Computed values

formula, case, functional, remark, d(Al–F) [Å], d_min(Al–N) [Å], length of the longest aluminum–nitrogen bond [Å]
AlN(0001) with 0.75 F per top-layer Al atom, "surface Al atom (bonded to F and 3 N; 1.7 Å below the adsorbate-free surface's top heavy atom) beside intact adsorbed acetic acid, coverage 1.00 per nm²", r2SCAN+rVV10, the slab has an unscreened polarization field; a bond of the surface opens, 1.66, 1.89, 1.92